| crystal | symmetry | case | theory | remark | result |
|---|---|---|---|---|---|
| MnBe3Se4 | P-43m | - | HSE03 | not the ground state | calculated band-gap energy 2.53 eV |
| Co3Si | I4/mcm | Ga substituting for Si, 1 in 8 | DFT-r2SCAN | - | DOS near EF (about ±0.4 eV) 0.906 states/eV per atom; spin polarization around the Fermi energy -57.91 %; total magnetic moment per cell 29.28 μB; maximum local spin moment 1.548 μB |
| CaPt3PdB | P6/mmm | - | DFT-HSE06 | - | elastic tensor component C33 283.7 GPa; elastic tensor component C44 44.38 GPa; VRH Poisson's ratio 0.331 |
| Pb2Cd2SnSe5 | R-3m | (11-20) slab, 8.4 Å slab | DFT-r2SCAN | - | ionization energy 4.81 eV |
| ordered InTe0.5S0.5 | Pmn2_1 | neutral indium antisite on the tellurium site, 32-atom cell, chemical potentials of the pure elements | DFT (LDA) | doubtful: it includes the strain energy of another functional's geometry | formation enthalpy 1.78 eV |
| TaVW4 | P4/mmm | neutral vacancy on the tungsten sublattice (next to 4 Ta, 1 V and 9 W), 24-atom cell, chemical potentials of the pure elements | LAK | doubtful: it includes the strain energy of another functional's geometry | formation enthalpy 3.54 eV |
| LiLuRhSb | Imm2 | - | DFT-r2SCAN | - | unit-cell edge length a 4.618 Å; b lattice parameter 4.620 Å; unit cell dimension c 6.530 Å; density 9.694 g/cm³; ⟨dNN⟩ 2.827 Å; mean nearest-neighbour (NN) distance of lithium for a coordination number of 8 2.828 Å |
| MgRuSi4 | Fmmm | neutral silicon antisite on the ruthenium site, supercell size: 24 atoms | DFT-PBEsol | doubtful: it relaxed to a cell whose proportions differ from the given one's by over 8% | DOS near EF (about ±0.4 eV) 0.344 states/eV per atom |
| GaAlTe3 | Cc | (010) slab, 6.3 Å slab | DFT-r2SCAN | - | electron affinity 4.40 eV |
| Sr2PbGe2 | Cmmm | (100) slab, 4.0 Å slab | v2-sregTM | doubtful | DOS near EF (about ±0.2 eV) 0.872 states/eV per atom |
| CaMgGe | P4/nmm | - | DFT-PBEsol | - | volume per atom 23.2 A^3/atom |
| Ba2CaRuO6 | Fm-3m | Ta substituting for Ca, 1 in 4 | DFT-PBEsol | not the ground state | substitution energy -3.17 eV |
| V2MoAu | P4/mmm | neutral V-on-Mo antisite, 32-atom cell, from the pure elements | DFT-r2SCAN | - | formation enthalpy -0.02 eV |
| Cr3Si-type Nb3Al | - | aluminum-site magnesium, 1 in every 16 substituted | DFT-r2SCAN | - | DOS near EF (about ±0.4 eV) 1.174 states/eV per atom |
| Y3PtAl3Si2 | P-62m | (10-10) slab, 5.9 Å slab | DFT-r2SCAN | - | work function Φ 3.14 eV |
| IrPTe | P2_13 | (001) slab, 12.0 Å slab | DFT (LDA) | - | calculated min. direct gap 0.360 eV |
| Ba2Mg2Ga | C2/c | (010) slab, 11.1 Å slab | DFT-PBEsol | - | calculated band-gap energy 0.00 eV |
| AgTl2VCl6 | - | (10-10) slab, ~12 Å thick, indexed on the ordered crystal's axes | DFT-r2SCAN | - | net magnetic moment μ 0.20 μB/atom |
| Sc4ZrCu | P4/mmm | neutral O interstitial, 24-atom cell | DFT-PBEsol | - | DOS near EF (about ±0.4 eV) 1.233 states/eV per atom |
| HfCoSn | P-62c | neutral Hf-on-Co antisite (10-fold site), 36-atom cell | DFT-r2SCAN | doubtful: this method may have relaxed the cell to another structure than the given one | DOS near EF (about ±0.4 eV) 0.430 states/eV per atom |
| Sb2Te5 | C2/m | sheet, 2 layers | MS-PBEl | - | calculated min. direct gap 0.716 eV |
| NbSn2S6 | R-3 | neutral lithium at an interstitial site, supercell size: 36 atoms | DFT-r2SCAN | - | DOS near EF (about ±0.4 eV) 0.236 states/eV per atom |
| La3Zn2Sn2 | Immm | neutral vacancy on the lanthanum sublattice (7-fold site), 35-atom cell, chemical potentials of the pure elements | DFT-PBEsol | - | formation enthalpy 2.88 eV |
| YFeB | P4/nmm | neutral vacancy on the yttrium sublattice, supercell size: 24 atoms | PBEsol+DMFT | - | maximum dynamically screened moment of a d shell in the paramagnetic state 0.466 μB; max. d-shell μ_inst 1.777 μB |
| Ag4SiCO6 | Pm | - | DFT (LDA) | - | DOS near EF (about ±0.4 eV) 0.121 states/eV per atom |
| Y8FeGa2 | C2/m | - | DFT-PBEsol | - | volume per atom 25.1 A^3/atom |
| Sr2PtAl | R3m | (11-20) slab, 6.5 Å slab | DFT-r2SCAN | - | ⟨dNN⟩ 2.794 Å; film thickness (nucleus to nucleus) 4.473 Å; minimum atomic pair distance r_min 2.373 Å |
| NaNiO6I | P312 | (11-20) slab, 9.9 Å slab | HISS | - | ionization energy 9.59 eV |
| MgIn4Ga4 | I4/mmm | neutral indium antisite on the gallium site, 27-atom cell, chemical potentials of the pure elements | r2SCAN+SOC | doubtful: it includes the strain energy of another functional's geometry | formation enthalpy -0.22 eV |
| Cu2HfS2Se | C2/m | - | MACE-MPA-0 (machine-learned potential) | without LO-TO splitting | highest optical phonon frequency at Γ 335 1/cm |
| Mg5Ag4Cu | P4/mmm | - | vdW-DF-cx | doubtful | DOS near EF (about ±0.4 eV) 0.268 states/eV per atom |
| Cs3F2Cl | P-3m1 | (10-10) surface, 11.4 Å film | r2SCAN+D4 | - | calculated band-gap energy 4.74 eV |